Simulation summary

| Formula | Symmetry | Theory | Remark | Optical extinction coefficient at a wavelength of 589 nm |
|---|---|---|---|---|
| SnHgSe2 | Pmmn, #59 | r2SCAN | doubtful | 1.660 |
| LaSeCl | F-43m, #216 | evGW@r2SCAN | - | 0.000 |
| CsRbHgTe | F-43m, #216 | PBEsol | doubtful: two programs disagree under PBEsol | 0.849 |